DFT results

## MnReS4 (space group P-1), sheet, 1 layer
PBE+D3(BJ) results
E_vac − E_CBM: 4.75 eV

## indium monoantimonide, (110) film, thickness ≈ 9 Å, As substituted for the outermost Sb
DFT (r2SCAN) results
E_vac − E_CBM: 4.18 eV